DFT results

Task: estimate the PBE result for Ta3Mn3Sn2 [No. 187].
Answer: total magnetic moment per atom 0.6 Bohr magnetons per atom

Q: What does PW91 give for a sheet of CuCoSeTe?
A: The total magnetic moment per atom is 0.6 Bohr magnetons per atom.

Task: estimate the PBEsol result for K3Re2OBr10 [No. 139] (uniaxial [001] strain of -3%).
Answer: total magnetic moment per atom 0.2 Bohr magnetons per atom

Q: What does r²SCAN give for MnCoTi2O6 [No. 146] (remark: not the ground state)?
A: The total magnetic moment per atom is 0.6 Bohr magnetons per atom.

Q: What does PBE give for LiPbTiH6 [No. 216] ((001) biaxial strain, ε = +2%)?
A: The total magnetic moment per atom is 0.1 Bohr magnetons per atom.

Q: What does LDA+U give for BaSrMn2O6 [No. 187] (uniaxial [1-100] strain of -2.4%) (remark: not the ground state)?
A: The total magnetic moment per atom is 0.6 Bohr magnetons per atom.

Task: estimate the r²SCAN result for TiMo3Co8 [No. 115] (remark: doubtful).
Answer: total magnetic moment per atom 1.1 Bohr magnetons per atom

Task: estimate the SCAN result for a sheet of NiI2 (remark: not the ground state).
Answer: total magnetic moment per atom 0.7 Bohr magnetons per atom

Q: What does RPBE give for CrTiHfN3 [No. 107]?
A: The total magnetic moment per atom is 0.4 Bohr magnetons per atom.

Q: What does PBE give for MnFeCoNi [No. 10] ((001) biaxial strain, ε = -2.25%)?
A: The total magnetic moment per atom is 1.1 Bohr magnetons per atom.
As measured, unstrained MnFeCoNi (fcc, Fm-3m) has a saturation moment per atom of 0.19 μB (as-cast, not at 0 K).

Task: estimate the PBE result for Co [Fm-3m] (spins ferromagnetic).
Answer: total magnetic moment per atom 1.6 Bohr magnetons per atom
Measurements on Co (fcc, Fm-3m) find a saturation moment per atom of 1.8 μB.

Task: estimate the PBE result for Co6Pd14Sb7 [No. 148].
Answer: total magnetic moment per atom 0.3 Bohr magnetons per atom

Q: What does PBEsol give for ζ-Mn2N (uniaxial [001] strain of -1.2%)?
A: The total magnetic moment per atom is 1.3 Bohr magnetons per atom.

Task: estimate the PBE result for WMoO4 [No. 113] (at the lattice parameters of WHfO4).
Answer: total magnetic moment per atom 0.0 Bohr magnetons per atom

Task: estimate the PBE result for Ti3VO8 [P-4m2] (+1.5% uniaxial strain along [001]).
Answer: total magnetic moment per atom 0.1 Bohr magnetons per atom

Q: What does PBE+U give for TmLi2In [No. 225] (remark: doubtful: the cell isn't fully relaxed)?
A: The total magnetic moment per atom is 0.4 Bohr magnetons per atom.